Simulation summary

crystal; space group; functional; compression modulus [GPa]
Be3Li6SiGe2; Imm2, No. 44; r²SCAN; 63
La8GeSe4S3; R-3m, No. 166; PET-OMat-S (machine-learned potential); 68
NiCu3Al2; P3m1; MACE-MPA-0 (machine-learned potential); 120
SnZn4Ge3N8; P1, No. 1; PET-OMat-S+D3(BJ) (machine-learned potential); 158